{"formula": "LaCuO3", "sg": "Pm-3m, #221", "xc": "r2SCAN+U", "bulk modulus [GPa]": 192}
{"formula": "Zr27BC27", "sg": "P3m1, #156", "case": "spin-unpolarized", "xc": "r2SCAN", "density [g/cm³]": 6.51, "cohesive energy [eV/atom]": 7.58, "states at Fermi level [per eV per atom]": 0.17}